DFT results

crystal, symmetry, functional, result
3R-MoSeS, -, r2SCAN+rVV10, molybdenum 4d occupation number per atom 5.2; centre of gravity of the occupied Mo 4d states with respect to the top of the valence band -3.39 eV; selenium 4p occupation number per atom 4.2; centre of gravity of the occupied Se 4p states with respect to the top of the valence band -3.73 eV; sulfur 3p occupation number per atom 4.3; centre of gravity of the occupied S 3p states with respect to the top of the valence band -3.89 eV
CoMn5P6O24, P1, r2SCAN+U, cobalt 3d occupation number per atom 6.7; centre of gravity of the occupied Co 3d states with respect to the top of the valence band -5.46 eV; manganese 3d occupation number per atom 4.9; centre of gravity of the occupied Mn 3d states with respect to the top of the valence band -3.64 eV; phosphorus 3p occupation number per atom 1.0; centre of gravity of the occupied P 3p states with respect to the top of the valence band -5.98 eV
VKOF3, C2/m, r2SCAN+U, fluorine 2p occupation number per atom 5.6; centre of gravity of the occupied F 2p states with respect to the top of the valence band -4.50 eV
C10H12CdO8, C2/c, r2SCAN+rVV10, oxygen 2p occupation number per atom 4.7; centre of gravity of the occupied O 2p states with respect to the top of the valence band -4.72 eV
Cu3Se2Cl2, P2/m, r²SCAN, copper 3d occupation number per atom 9.7; occupied Cu 3d band centre relative to E_F -1.85 eV; selenium 4p occupation number per atom 4.4; occupied Se 4p band centre relative to E_F -4.00 eV; chlorine 3p occupation number per atom 5.6; occupied Cl 3p band centre relative to E_F -4.30 eV
AlCrMo, I4mm, r²SCAN, molybdenum 4d occupation number per atom 5.4; occupied Mo 4d band centre relative to E_F -2.52 eV; chromium 3d occupation number per atom 5.1; occupied Cr 3d band centre relative to E_F -2.24 eV; aluminum 3p occupation number per atom 2.2; occupied Al 3p band centre relative to E_F -3.41 eV
LaIrF6, P-31c, r²SCAN, lanthanum 5d occupation number per atom 0.8; centre of gravity of the occupied La 5d states with respect to the top of the valence band -5.59 eV; lanthanum 4f occupation number per atom 0.2; centre of gravity of the occupied La 4f states with respect to the top of the valence band -4.57 eV; iridium 5d occupation number per atom 6.9; centre of gravity of the occupied Ir 5d states with respect to the top of the valence band -1.71 eV
CdGaIBr4, C2/m, r2SCAN+rVV10, cadmium 4d occupation number per atom 10; centre of gravity of the occupied Cd 4d states with respect to the top of the valence band -8.02 eV; gallium 4s occupation number per atom 1.0; centre of gravity of the occupied Ga 4s states with respect to the top of the valence band -7.59 eV; gallium 4p occupation number per atom 1.6; iodine 5p occupation number per atom 5.5
Gd4B3C4, P2/m, r²SCAN, gadolinium 5d occupation number per atom 1.9; gadolinium 4f occupation number per atom 7.0; occupied Gd 4f band centre relative to E_F -4.73 eV; boron 2p occupation number per atom 2.3; carbon 2p occupation number per atom 3.3; occupied C 2p band centre relative to E_F -3.14 eV
BS2F3, C2/c, r2SCAN+rVV10, boron 2p occupation number per atom 0.8; centre of gravity of the occupied B 2p states with respect to the top of the valence band -8.42 eV; sulfur 3p occupation number per atom 3.8; centre of gravity of the occupied S 3p states with respect to the top of the valence band -3.39 eV; fluorine 2p occupation number per atom 5.5; centre of gravity of the occupied F 2p states with respect to the top of the valence band -7.00 eV
GaInFeO4, Imma, r2SCAN+U, gallium 4s occupation number per atom 0.5; centre of gravity of the occupied Ga 4s states with respect to the top of the valence band -7.18 eV; gallium 4p occupation number per atom 0.8; centre of gravity of the occupied Ga 4p states with respect to the top of the valence band -5.02 eV; oxygen 2p occupation number per atom 5.0; centre of gravity of the occupied O 2p states with respect to the top of the valence band -3.99 eV
Zr2ON2, P1, r²SCAN, zirconium 4d occupation number per atom 1.9; centre of gravity of the occupied Zr 4d states with respect to the top of the valence band -3.19 eV; oxygen 2p occupation number per atom 4.9; centre of gravity of the occupied O 2p states with respect to the top of the valence band -3.99 eV; nitrogen 2p occupation number per atom 4.2; centre of gravity of the occupied N 2p states with respect to the top of the valence band -2.09 eV
PtTi3N, I4/mcm, r²SCAN, titanium 3d occupation number per atom 2.7; occupied Ti 3d band centre relative to E_F -2.50 eV; platinum 5d occupation number per atom 8.8; occupied Pt 5d band centre relative to E_F -4.08 eV; nitrogen 2p occupation number per atom 4.2; occupied N 2p band centre relative to E_F -5.57 eV
GaZnSc3, Cmcm, r²SCAN, gallium 4p occupation number per atom 2.9; occupied Ga 4p band centre relative to E_F -2.23 eV
InPt4Ba, F-43m, r²SCAN, barium 5p occupation number per atom 5.9; occupied Ba 5p band centre relative to E_F -12.63 eV; platinum 5d occupation number per atom 9.1; occupied Pt 5d band centre relative to E_F -2.82 eV; indium 5s occupation number per atom 1.6; occupied In 5s band centre relative to E_F -4.52 eV
Ta2SnO6, C2/c, r²SCAN, tin 5s occupation number per atom 1.7; centre of gravity of the occupied Sn 5s states with respect to the top of the valence band -3.66 eV; tin 5p occupation number per atom 1.0; centre of gravity of the occupied Sn 5p states with respect to the top of the valence band -3.44 eV; tantalum 5d occupation number per atom 2.3; centre of gravity of the occupied Ta 5d states with respect to the top of the valence band -5.07 eV